Simulation summary

According to HSE06 ΔSCF on r²SCAN geometries, the complex formed by Cu at an interstitial site and a Sn atom occupying a Si lattice site in α-quartz silicon dioxide (charge +1, atom: Sn with 4 O at 1.89 to 1.99 Å, part of the defect) (remark: such values missed their lab check, which had only other elements) has a ΔEB(Sn 3d) relative to Sn_Si (q = 0) of 1.17 eV. At the PBEsol ΔSCF on r²SCAN geometries level, the complex formed by Sn at a substitutional site and Ge at a substitutional site in diamond cubic elemental silicon (Fd3̄m) (charge 0, atom: Sn with 3 Si at 2.53 Å and 1 Ge at 2.57 Å, part of the defect) (remark: such values missed their lab check, which had only other elements; one k-point can split like atoms by about 0.3 eV) shows a ΔEB(Sn 3d) relative to Sn_Si (q = 0) of 0.00 eV. According to HSE06 ΔSCF on r²SCAN geometries, Si on Hf's site next to Sn on Hf's site in monoclinic HfO2 (P21/c) (charge 0, atom: Sn with 6 O at 2.00 to 2.12 Å, part of the defect) (remark: such values missed their lab check, which had only other elements) has a ΔEB(Sn 3d) relative to Sn_Hf (q = 0) of 0.05 eV. According to PBEsol ΔSCF on r²SCAN geometries, a Sb atom occupying a Sn lattice site in rutile stannic oxide (P4₂/mnm) (charge +1, atom: Sn with 6 O at 2.05 to 2.11 Å, 3.2 Å from the defect) (remark: such values missed their lab check, which had only other elements) has a Sn 3d BE shift vs. pristine crystal of 0.46 eV. According to HSE06 ΔSCF on r²SCAN geometries, the complex formed by a Sn atom occupying an In lattice site and a Li atom occupying a Zn lattice site in monoclinic indium gallium zinc oxide (P2/m) (Ga and Zn ordered in rows, charge 0, on the In site with 6 O at 2.17 to 2.23 Å, atom: Sn with 6 O at 2.05 to 2.14 Å, part of the defect) (remark: such values missed their lab check, which had only other elements) has a ΔEB(Sn 3d) relative to Sn_Ga (q = +1) of -0.65 eV. According to r²SCAN ΔSCF, the complex formed by H at an interstitial site and Sn at a substitutional site in diamond-cubic germanium (at the measured lattice, charge -1, atom: Sn with 4 Ge at 2.61 to 2.81 Å, part of the defect) (remark: such values missed their lab check, which had only other elements; one k-point can split like atoms by about 0.3 eV) has a ΔEB(Sn 3d) relative to Sn_Ge (q = 0) of -0.70 eV, an initial-state component of the Sn 3d XPS chemical shift, referenced to tin substituting for germanium in the 0 charge state of -0.61 eV and a final-state relaxation contribution to the Sn 3d BE shift (reference: Sn on the Ge sublattice at charge 0) of -0.09 eV. According to HSE06 ΔSCF on r²SCAN geometries, the complex formed by H at an interstitial site and H at an interstitial site in α-stannous oxide (P4/nmm) (charge 0, atom: Sn with 4 O at 2.20 Å, 2.3 Å from the defect) (remark: such values missed their lab check, which had only other elements) has a Sn 3d BE shift vs. pristine crystal of -0.14 eV. At the r²SCAN ΔSCF level, the complex formed by F at an interstitial site and a Sn atom occupying a Ge lattice site in zinc-blende Si₀.₅Ge₀.₅ (an ordered alloy, charge -1, atom: Sn with 4 Si at 2.55 to 2.63 Å, part of the defect) (remark: such values missed their lab check, which had only other elements; the reference defect: metastable, as the same atoms form a lower defect; one k-point can split like atoms by about 0.3 eV) shows a ΔEB(Sn 3d) relative to Sn_Ge (q = 0) of -0.58 eV, an initial-state component of the Sn 3d XPS chemical shift, referenced to tin substituting for germanium in the 0 charge state of -0.54 eV and a final-state relaxation contribution to the Sn 3d BE shift (reference: Sn on the Ge sublattice at charge 0) of -0.04 eV. According to PBEsol ΔSCF on r²SCAN geometries, the complex formed by interstitial N and a Sn atom occupying a Ga lattice site in wurtzite gallium(III) nitride (charge 0, atom: Sn with 5 N at 2.05 to 2.08 Å, part of the defect) (remark: such values missed their lab check, which had only other elements) has a ΔEB(Sn 3d) relative to Sn_Ga (q = +1) of -0.87 eV. According to r²SCAN ΔSCF on HSE06 geometries, a Sn atom (bonded to 6 O at 2.05 to 2.08 Å; 6.5 Å into the rutile SnO2 from the interface) in a stack of amorphous SiO2 on rutile SnO2(101) (remark: atoms' shifts narrowly missed their lab check; one small model of the interface) has a core-level Sn 3d binding-energy shift (relative to the mean line inside the rutile SnO2) of 0.00 eV. At the PBEsol ΔSCF on r²SCAN geometries level, the complex formed by a Sn atom occupying a Zn lattice site and an Al atom occupying a Zn lattice site in zincite (zinc(II) oxide) (charge +1, atom: Sn with 4 O at 2.11 to 2.39 Å, part of the defect) (remark: such values missed their lab check, which had only other elements) shows a ΔEB(Sn 3d) relative to Sn_Zn (q = +2) of -1.66 eV. According to HSE06 ΔSCF on r²SCAN geometries, O on C's site next to Sn on C's site in C (Fd-3m) (charge 0, atom: Sn with 1 O at 1.88 Å and 6 C at 1.90 to 2.49 Å, part of the defect) (remark: such values missed their lab check, which had only other elements) has a ΔEB(Sn 3d) relative to Sn_C (q = 0) of 0.20 eV.